{"formula": "Cs2O8IBr", "sg": "I-4m2, tetragonal", "xc": "HSE", "calculated smallest direct gap [eV]": 4.833}
{"formula": "GaScAl2N4", "sg": "I-4m2, tetragonal", "xc": "HSE", "calculated band gap [eV]": 2.69}
{"formula": "Co4Ru5", "sg": "I4/mmm, tetragonal", "xc": "r²SCAN", "lattice constant a [Å]": 7.711, "lattice constant c [Å]": 3.662, "density [g/cm³]": 11.30, "mean distance to the nearest neighbour [Å]": 2.538, "shortest distance from Co to its first shell of neighbours [Å]": 2.525, "longest distance from Co to its first shell of neighbours [Å]": 2.593}
{"formula": "Co4AgAl5", "sg": "P4/mmm, tetragonal", "xc": "HSE03", "remark": "doubtful", "volume [Å³/atom]": 12.6}
{"formula": "CrFe5In2", "sg": "I4/mmm, tetragonal", "xc": "r²SCAN", "remark": "doubtful", "lowest optical phonon at the zone centre (negative if imaginary) [cm⁻¹]": 53.47}
{"formula": "CaRuPb2O6", "sg": "R3", "case": "R3 order with 43% unlike pairs", "xc": "HSE", "largest spin moment on one atom [μB]": 1.661}
{"formula": "CrMnAl2", "sg": "P4/mmm, tetragonal", "xc": "PBEsol+DMFT", "calculated band gap [eV]": 0.00}
{"formula": "YNi4B", "sg": "P6/mmm", "case": "+1% biaxial strain in the (0001) plane", "xc": "GGA-PBEsol", "volume [Å³/atom]": 12.1}
{"formula": "In3Al4As6Sb", "sg": "Imm2", "xc": "HSE", "calculated smallest direct gap [eV]": 1.109}
{"formula": "HgCoS2", "sg": "P63/mmc, hexagonal", "xc": "LDA", "density of states within about 0.2 eV of the Fermi level [states/eV per atom]": 0.527}
{"formula": "Cu2Cr3TaS8", "sg": "R-3m, rhombohedral", "xc": "SevenNet-0 (machine-learned potential)", "remark": "not the ground state", "formation energy [eV/atom]": -0.74}
{"formula": "KSbI4", "sg": "C2/m, monoclinic", "case": "-0.75% (100) biaxial strain", "xc": "rev-vdW-DF2", "volume [Å³/atom]": 42.3}
{"formula": "CaEu2Al6Ge6", "sg": "P-31m, trigonal", "case": "-3% (0001) biaxial strain", "xc": "r²SCAN", "net magnetic moment [μB/atom]": 0.93}
{"formula": "C2H6Zn", "sg": "P21/c, monoclinic", "case": "at a pressure of 6 GPa", "xc": "PET-OMat-S+D3(BJ) (machine-learned potential)", "volume [Å³/atom]": 7.3}
{"formula": "TaSn2SSe5", "sg": "P3m1, trigonal", "case": "-2.25% (0001) biaxial strain", "xc": "LDA", "density of states within about 0.2 eV of the Fermi level [states/eV per atom]": 0.261}
{"formula": "Fe5Co3", "sg": "I4/mmm", "xc": "EAM (force field)", "volume [Å³/atom]": 11.5}